Computed values

formula & method & remark & result \\
\hline
Cu (111) on a TiO$_{2}$ (110) (brookite type) substrate & r2SCAN+rVV10 with HSE06 band edges & - & Schottky barrier Φ$_{n}$ 0.437 eV \\
FeP$_{2}$ (101) [Pnnm] contacted by Pt (100) [Fm-3m] & r2SCAN+rVV10 with HSE06 band edges & this method failed a lab check: a barrier's change between two metals on one substrate & Schottky barrier Φ$_{n}$ 0.941 eV; Schottky barrier Φ$_{p}$ 0.674 eV \\